## SrSc2SiO6 (space group P21/c)
r²SCAN results
crystallographic density Dx: 3.80 g/cm3
formation energy ΔEcp relative to the most competing phases: 47 meV/atom
atomization energy per atom: 6.67 eV atom⁻¹